Computed values

| Crystal | System | Functional | Remark | Result |
|---|---|---|---|---|
| vacancy-compensated Ho-doped Pca2₁ Hf0.5Zr0.5O2, Ho on 6.25% of cation sites and vacancies on 1.56% of O sites | mechanically free, single Hf15Zr15Ho2O63 SQS, monodomain, long axis as 1, polarization as 3, sign of P taken from the fluorite reference | r2SCAN | not checked against measurements | d33 -1.7 pm/V; d31 -2.8 pm/V; d32 -2.5 pm/V; d15 -3.1 pm/V; d24 7.6 pm/V; d33,f piezo coefficient of a clamped thin film (c-axis direction) -3.31 pm/V |
| fluorine-doped silicate glass (SiOF) with 7 at% F (Si36F8O68 supercell) | reaction Si-F + H2 → Si-H + HF of one molecule with one Si-F bond, single 1.58 Å bond chosen as typical, d(Si–F) = 1.58 Å and d(Si–O) = 1.60, 1.61, 1.61 Å at the attacked Si, leaving F coordinated to 1 Si | r²SCAN on r²SCAN+rVV10 geometries | barely checked against measurements; the glass is a bond-switching model; probably about 0.2 eV too low, to judge by coupled cluster on molecules | relative TS energy ΔE_TS (w.r.t. the gas-phase reactant and guest-free glass) 2.67 eV; activation barrier ΔE‡ referenced to the molecule's most stable precursor state at the bond 2.69 eV |
| 4H-SiC(0001), with one OH on each top Si atom | Hf atom (in C8H25HfN4; bonded to 4 N, and to O of the surface) of reacted Hf(NMe2)4 (turned into C8H25HfN4 (with H from the slab, on O)), coverage 1.02 per nm² | HSE06 ΔSCF on r²SCAN+rVV10 geometries | its lab check passed, but had no case like this; an idealized termination; its calibration, in a metal, may not carry over; other products may be lower; less sure for a transition metal in a compound | Hf 4f7/2 XPS peak position on a binding-energy scale zeroed at the adsorbate-free surface's vacuum level and calibrated with one measured line 20.87 eV |
| AsH3 on p(2×1)-O/W(110), 0.5 ML O in threefold hollows | coverage 0.88 per nm², reacted: split into AsH2 (on W) and H (on W), 1 As-H bond opened | rev-vdW-DF2 | not checked against measurements; other products may be lower | reactive chemisorption energy, gas-phase reference (negative = exothermic) -1.57 eV |
| SiBrI3* → SiI3* + Br* on the Si-terminated TaSi2(10-12) surface | - | r²SCAN+rVV10//rev-vdW-DF2 | the same calculation in rev-vdW-DF2 missed its lab check; further bonds break past the saddle | E_TS − E_IS, with the adsorbed reactant as initial state 0.18 eV; transition-state energy relative to the gas-phase reactant -0.54 eV |
| amorphous GeSe2 with one added Cu atom | mean over the most stable site of each cell | PBEsol on r²SCAN geometries | not checked against measurements; a learned potential made the glass; the guest binds to a flaw of the glass in some cells; a charge between them is left out, as it didn't stay on the guest | E(+/−) - E_VBM 0.46 eV |
| α-cristobalite SiO2(101) with 4.9 single silanols per nm² | Si atom (in Cl2Si; bonded to 2 Cl, and to O and Si of the surface) of reacted SiCl2 (turned into Cl2HOSi (with OH from the slab, on Si)), coverage 0.61 per nm² | HSE06 ΔSCF on r²SCAN+rVV10 geometries | not checked against measurements; other products may be lower | XPS chemical shift of Si 2p3/2 vs. Si bonded to 2 Cl in SiCl2(g) -1.18 eV |
| aqueous cleavage of the Si-H bond of Si(SiH3)3-H (a cluster model of silicon) by acid hydrolysis with H3O⁺ | extra explicit H2O: 3, etchant: 1 mol/L, pathway: direct, no adduct | DLPNO-CCSD(T)/CBS//B3LYP-D4 plus ωB97M-V/SMD solvation | this method missed its lab check; the change with temperature is unreliable; probably too high, as the hydronium must stay beside the bond | log10 k (Eyring, per bond, k in s⁻¹, 80 °C, 1 M etchant) -10.8; log10 k (Eyring, per bond, k in s⁻¹, 160 °C, 1 M etchant) -7.9 |
| C2H4 adsorbed on Si-terminated ZrSi2(021) (axes c < a < b) | - | r²SCAN+rVV10//rev-vdW-DF2 | the same calculation in rev-vdW-DF2 missed its lab check on binding energies | adsorption free energy in the harmonic approximation at 200 °C and 10 Pa -0.21 eV; adsorption free energy in the harmonic approximation at 300 °C and 10 Pa 0.04 eV; adsorption free energy in the harmonic approximation at 400 °C and 10 Pa 0.30 eV |
| O-deficient t-ZrO2 (P42/nmc) with 1.56% of O sites vacant and uncompensated | in-plane lattice fixed to that of the (001)-oriented polar phase under 0% biaxial strain, own lowest-energy orientation, Zr32O63 supercell | r2SCAN | not checked against measurements | mean optical dielectric constant 5.24 |
| two-atom system of uncharged As and Os in free space | best candidate found for the electronic ground state | scalar-relativistic r²SCAN | - | excitation energy from the lowest to the next electron configuration found at 1.4 Å 0.23 eV; excitation energy from the lowest to the next electron configuration found at 1.5 Å 0.68 eV; excitation energy from the lowest to the next electron configuration found at 1.8 Å 0.93 eV; excitation energy from the lowest to the next electron configuration found at 2 Å 0.49 eV |
| bare (-111) surface of the monoclinic polymorph of ZrO2 | ordered monolayer of the sulfonic acid C12H26O3S (R-SO3H → RSO3* + H*, R = dodecyl, H* on a surface anion) | BEEF-vdW on rev-vdW-DF2 geometries | this kind of calculation missed its lab check | surface coverage giving the lowest energy per molecule, out of 2.25 and 4.51 2.25 molecules/nm² |